YMo5 (P21/m) by r2SCAN → calculated density 8.67 g/cc, energy above the convex hull of competing phases 55 meV per atom, cohesive energy (E$_{coh}$) 5.32 eV/atom, density of states at the Fermi level 0.70 per eV per atom
V3Mn (R-3m) by r2SCAN → V/N 13 Å^3/atom